1. B1 MgO, Tc(Mg), in the q = -1 charge state: r²SCAN (remark: such values missed their lab check, which had only other elements; the frozen core may make Mg's shifts 10 to 20% too large) average change in magnesium 2p binding energy from its perfect-crystal value for 9 atoms 2.9 Å from the defect center (initial-state approximation) -0.35 eV, average change in magnesium 2p binding energy from its perfect-crystal value for 6 atoms 4.2 Å from the defect center (initial-state approximation) -0.47 eV